Simulation summary

Nb4V2CN (P-3m1, #164) by HSE06 => computed energy band gap 0.00 eV
NaAcPb2S4 (I4/mmm, #139) by PBEsol => heat of formation -1.21 eV atom⁻¹
LaSc2H3At6 (Cm), on the lattice of LaSc2F3At6 by BEEF-vdW => computed energy band gap 2.07 eV
CuRh2Zn (I-4m2, #119), using the IrRh2Zn cell parameters by r2SCAN => in-plane ρλ product 14.67 10⁻¹⁶ Ω m², ρλ figure of merit for c-axis transport 18.60 10⁻¹⁶ Ω m²
LiCuInAlTe3S (P1) by HSE06 => ρ 4.744 g/cc, mean NN distance 2.470 Å, a 6.006 Å, lattice constant b 6.082 Å, c-axis lattice parameter 7.321 Å, average distance from Te to its 4 nearest neighbors 2.698 Å
RuCuSn (P4/nmm, #129) by PBEsol (remark: without LO-TO splitting) => highest optical phonon frequency at Γ 213 cm⁻¹
Cd4HgSeTe4 (R3m, #160) by HSE06 => computed Eg (direct) 0.770 eV
ordered Mg0.5Zn0.5S (Pna2_1, #33), (001) biaxial strain, ε∥ = +1%, ε⊥ = 0 by PBEsol => strain energy Es 1.979 meV atom⁻¹, mean in-plane stress (negative in compression) 1.490 GPa
AgInTe2 (R3m) by TASK => N(E) within ~0.2 eV of EF 0.097 states/eV per atom
La5YAu4Cd2 (I4mm, #107), using the La5YAu4Zn2 cell parameters by AM05 => N(E) within ~0.4 eV of EF 0.923 states/eV per atom
Ta3Nb5Pt2 (Amm2) by PET-MAD-S 1.6 (machine-learned potential) => lowest zone-center optical phonon frequency (negative if imaginary) 28.18 cm⁻¹
TiIrBi (F-43m, #216), at 2 GPa by r2SCAN => lowest zone-center optical phonon frequency (negative if imaginary) 167.4 cm⁻¹
SrAu (R-3m) by PBEsol => N(E) within ~0.2 eV of EF 0.539 states/eV per atom, mean Fermi speed 5.729 10⁵ m/s, Hill shear modulus 9.38 GPa, Hill Young's modulus EH 25.12 GPa, elastic stiffness c11 68.78 GPa, elastic stiffness c12 48.67 GPa
Pt2PdAl (Fmmm, #69) by PBEsol => heat of formation -0.70 eV atom⁻¹
Be2Zn2SeS3 (C2, #5) by PET-OMAD-S (machine-learned potential) => bulk elastic modulus 80 GPa
GeTe (Cmcm, #63) by vdW-DF-C09 (remark: doubtful: it includes the strain energy of another functional's geometry) => heat of formation 0.03 eV atom⁻¹ [measured: GeTe (R3m): formation enthalpy = -33.4 kJ/mol (298 K)]
K4HClBr2 (P2/m, #10), biaxial ε∥ = +0.75%, (001) plane by PBEsol (remark: without LO-TO splitting) => highest optical phonon frequency at Γ 465 cm⁻¹
NaBaAgSnS4 (I-4, #82) by rev-vdW-DF2 => heat of formation -1.07 eV atom⁻¹
Zr2PdAl3 (R-3m, #166) by AM05 => N(E) within ~0.2 eV of EF 1.010 states/eV per atom
CaCO3 (C2/m, #12) by HSE06 => avg. 1NN shell distance (Ca site) 2.667 Å
VPd2Au (P4/mmm, #123), uniaxial [100] strain of +0.75% by HSE06 => lowest zone-center optical phonon frequency (negative if imaginary) 74.39 cm⁻¹
RbY2TlSe4 (P-6m2, #187) by HSE06 (remark: doubtful: it includes the strain energy of another functional's geometry) => heat of formation -1.78 eV atom⁻¹
SrLaZn2Si2 (C2/m, #12) by PBEsol => V/N 22.4 Å³ per atom
B19 CdAu, using the ZrAu cell parameters by LDA => N(E) within ~0.2 eV of EF 0.309 states/eV per atom, mean Fermi speed 11.74 10⁵ m/s